At the r2SCAN level, BaSr8Ca18O27 (R-3m) shows a magnetic moment per atom of 0.00 μ_B/atom.

At the r2SCAN level, monoclinic Tl₂Au₂P₂Se₆ (C2/m) shows a calculated energy band gap of 1.24 eV.

At the r2SCAN level, orthorhombic Ti₄Cr₂Ge₅ (Ibam) shows an elongation ratio of the Wulff shape of 1.04, a flatness of the Wulff polyhedron of 1.13, an area fraction of the dominant facet family in the Wulff shape of 37.1 %, an area-averaged γ of the equilibrium crystal shape (ECS) of 1.48 J/m² and a formation energy ΔEf for a 5 nm crystallite of -0.314 eV atom⁻¹.

At the r2SCAN+rVV10 level, palmierite-type Ba₃Nb₂O₈ shows a B0 of 78 GPa.

At the r2SCAN level, cubic Cd₂Ru₂O₇(311) (Fd3̄m) (remark: may be polar) shows a γ_surf of 1.49 J/m².

According to r2SCAN+rVV10, cubic MgNi₂(211) (Fd3̄m) has a work function φ of 4.25 eV.

According to r2SCAN, orthorhombic ErCoGe₂(131) (Cmcm) has a ΔE_ads of undissociated H₂ at the r²SCAN level of -0.69 eV.

According to r2SCAN, of the electrons alone, at long wavelengths, γ-dicalcium silicate (Pnma) has a refractive index anisotropy (Δn) of 0.018 and a refraction index of 1.680. In experiments on it, the size of the birefringence is 0.012 (γ) and the refractive index is 1.645 (γ (shannonite), at 589 nm, middle principal value).

According to r2SCAN, MnNi3Ga (C2/c) has an E_form of the lowest-energy stoichiometric antisite pair of 0.20 eV.

At the r2SCAN level, Sm8Pd7PbSb16 (I-4m2) shows a ΔHf of -0.86 eV atom⁻¹.

At the r2SCAN level, the (103) surface of ErWC2 (Pnma) shows a γ_surf of 2.10 J/m².

At the r2SCAN level, cubic Nb₃Co(100) (Pm3̄n) (slab: large) shows a r2SCAN-calculated fluorine adsorption energy ΔE_F of -2.241 eV.

At the HSE06 level, breyite (CaSiO3) (P-1) shows a ΔHf of -3.12 eV atom⁻¹. In experiments on it, the formation enthalpy is -1630 kJ/mol, or -3.379 eV/atom (wollastonite, 298 K, derived from reaction equilibria, phase equilibrium experiments).

According to the study of adsorption in HSE06+D4 (starting from r2SCAN+rVV10's structures), cubic Zn₃BeTe₄(100) (P4̄3m) has a ΔE_ads(CO) at the HSE06-D4 level of -0.28 eV.

At the HSE06 level, Ca7Nb8VF48 (P-1) shows a calculated energy band gap of 1.88 eV.

According to r2SCAN, hexagonal Mg₂In (P6̄2m) has a cell volume per atom of 22.6 Å³/atom.